| crystal | symmetry | system | method | average binding energy of interstitial C [eV per atom] | relative volume change on filling with carbon [%] | inserted C per f.u. |
|---|---|---|---|---|---|---|
| orthorhombic NiAsP | Pmn2₁ | element: C | r2SCAN meta-GGA | -1.62 | 16.3 | 1 |